Computed values

Formula & Space group & Case & Functional & Theoretical lowest direct band-gap energy E_dir [eV] \\
\hline
rock salt cesium fluoride & Fm-3m & +4.5% (001) biaxial strain & HSE06@PBE & 7.438 \\
trigonal Zn6SeS2Te3 & P31m & +1.6% biaxial strain in (0001), no Poisson relaxation & r²SCAN & 0.843 \\